First-principles data

At the r2SCAN level, a Zn atom (bonded to 4 O; 3.94 Å from the defect) at an O vacancy holding one H (charge -1; as H on metal; the missing O was bonded to 1 In, 1 Ga and 1 Zn; nearest metals Ga at 1.5 Å, Zn at 1.9 Å, In at 2.0 Å, Zn at 3.4 Å and Zn at 3.7 Å) in amorphous 2:1:2 indium-gallium-zinc oxide (remark: not checked against measurements; a learned potential made the glass; it may ionize in a larger cell; metals trap two of the electrons, and in HSE06 such forms are almost never as stable as charge +1; without the cell's charged background, about 0.2 eV higher per unit of positive charge; with the core hole its sign may differ) shows an initial-state Zn 1s core-level shift (CLS) from the mean Zn binding energy in the defect-free film of 0.34 eV and a ΔE_B(Zn 1s, initial state) with respect to the same site in the defect-free cell of -0.13 eV.
According to RPBE//rev-vdW-DF2, the decomposition of surface-bound H₂ to 2 surface-bound hydrogen atoms on Mo(321) already carrying 7.2 Br per nm² (supercell area of 1.11 nm²) (remark: not checked against measurements) has a reaction energy relative to isolated adsorbed species, without coadsorbate interactions of -1.27 eV.
According to HSE06 on r²SCAN geometries, a Ga atom (with a share of the trapped electrons; neighbours O at 1.83, 1.86 and 1.91 Å; nearest metal Zn at 2.49 Å; 1.57 Å from the defect) at an O vacancy (charge 0; the missing O was bonded to 2 Ga and 1 Zn; nearest metals Ga at 1.5 Å, Ga at 1.6 Å, Zn at 1.6 Å, Zn at 3.7 Å and Ga at 3.8 Å) in a-GaZnO (Ga:Zn = 2:1) (remark: such values missed their lab check; a learned potential made the glass; the sign means little, as η is near 1) has a C_Q (e²qQ/h) of ⁷¹Ga of 13.5 MHz and an asymmetry parameter η of the electric field gradient tensor of 0.90.
At the r²SCAN+rVV10 level, C diffusion along the coincidence interface of Ru(0001) with two sheets of graphene (graphene strained by -1% and -1% to fit a 13:16 surface-cell match at 13.9° rotation) (remark: the same calculation in r2SCAN missed its lab check; an idealized interface) shows a total activation energy for diffusion along [21̄1̄0] of 1.10 eV, a total activation energy for diffusion along [011̄0] of 1.10 eV, an activation energy in the easiest direction minus the bulk value of -0.39 eV and an activation energy of the triple product sδD_gb minus that of bulk diffusion (easiest direction) of -0.63 eV.
According to r2SCAN, an O atom (bonded to 3 Ga; 2.91 Å from the defect) at an O vacancy (charge +2; the missing O was bonded to 3 Ga; nearest metals Ga at 1.9 Å, Ga at 2.2 Å, Ga at 2.9 Å, Ga at 3.0 Å and Ga at 3.2 Å) in amorphous form of Ga₂O₃ (remark: not checked against measurements; a learned potential made the glass; includes a lasting rearrangement of the glass; without the cell's charged background, about 0.2 eV higher per unit of positive charge; with the core hole its sign may differ) has an initial-state O 1s core-level shift (CLS) from the mean O binding energy in the defect-free film of 0.26 eV and a ΔE_B(O 1s, initial state) with respect to the same site in the defect-free cell of -0.35 eV.
According to harmonic transition-state theory on optB88-vdW//rev-vdW-DF2, the reaction Ti(CH3CH(CH2)CH3)CpCl2* → TiCpCl2* + CH3CH(CH2)CH3* on Al-terminated Al3Ti(110) (remark: the same calculation in rev-vdW-DF2 missed its lab check on barriers; an adsorbate's ring lies on the surface, and has nearly left its metal; the saddle is mainly another motion than the bond's breaking) has a log10 of the forward rate coefficient in s⁻¹ at 200 °C of 5.8, a log10 of the forward rate coefficient in s⁻¹ at 300 °C of 7.1 and a log10 of the forward rate coefficient in s⁻¹ at 400 °C of 8.0.
At the r²SCAN with half a core hole level, an O atom (neighbours In at 2.09 Å (which has 5 O), Zn at 2.09 Å (5 O), In at 2.15 Å (6 O), In at 2.20 Å (6 O)) in amorphous 5:1:6 indium-gallium-zinc oxide (undefected host, quenched structure no. 7, broadening width 1 eV, energies corrected to reproduce the experimental peak in ZnO) (remark: not checked against measurements; a learned potential made the glass) shows a cross section at the 1st of 4 maxima in the O K-edge NEXAFS spectrum of 0.64 Mb, a maximum cross-section σ_max of O K-edge absorption peak 2 of 4 of 0.76 Mb, an O K-edge absorption cross section at the 3rd of 4 peaks of 0.98 Mb and an oxygen K-edge X-ray absorption cross section at peak 4 of 4 of 0.89 Mb.
According to HSE06 on r²SCAN geometries, an added Mg atom in a-SiCN:H (H content 21 at.%) (defect charge 0, energetically preferred site of each cell, arithmetic mean over cells) (remark: not checked against measurements; the glass is a bond-switching model; the guest binds to a flaw of the glass in some cells; the glass settled further in some cells) has a solution energy relative to a free magnesium atom of -2.61 eV.